DFT results

interstitial-type H defect near the boundary of non-crystalline Al2O3 on non-crystalline InGa3Zn2O8, distance to interface 1 = 0.9 Å, in a-InGa3Zn2O8, CN(O) = 1 at q = +1, CN(Ga) = 1 and CN(Zn) = 1 at q = -1 by r²SCAN (remark: one site in one model; shallow levels aren't counted) => thermodynamically stable charge state for all Fermi levels in the gap of amorphous InGa3Zn2O8 1 e
oxygen vacancy near the a-HfO2/a-InGa3Zn2O8 interface, 0.7 Å deep in the a-InGa3Zn2O8 layer measured from interface 1, bonded to 1 Ga, 1 Hf and 1 Zn by HSE06 (remark: one site in one model; shallow levels aren't counted; a nearby site is lower; a lower state of another sort isn't counted; a lower structure may be missing) => thermodynamically stable charge state for all Fermi levels in the gap of amorphous InGa3Zn2O8 2 e